Calculations on the reaction 4 PC8H18O3* → P2C16H34O5* + PC8H19O3* + PC8H17O3* + H2O* at a full inhibitor layer of octylphosphonic acid (bound by OctPO3H2 → PC8H18O3* + ½ H2; 5.0 per nm²) on bare (100) face of TiN (1.78 nm² periodic slab model) with optB88-vdW//r2SCAN+rVV10 (remark: r2SCAN+rVV10 missed its lab check on layers' densities and losses; a higher saddle may lie on the way; other bonds change too; the saddle may be that of another motion) yield an activation energy of 1.75 eV.